Compound & System & Functional & SiF center-of-mass kinetic energy along the surface normal at 101.49 fs [eV] \\
\hline
H-capped Si(110) (one H per first-layer Si) functionalized with 4.8 F per nm² by displacement of H & recoil ejection of SiF from the surface, kick along the outward normal to the group SiF as a whole, which has 3 Si-Si bonds to the surface and whose Si lies 1.29 Å below the highest atom, 1.25 nm² cell at 0 K, one trajectory after a recoil of 9.502 eV & r²SCAN molecular dynamics & 0.71 \\